{"compound": "Fe2CoPt", "space_group": "Cmcm", "system": "(001) surface, 8.1 Å film", "method": "r²SCAN", "electron work function [eV]": 4.83}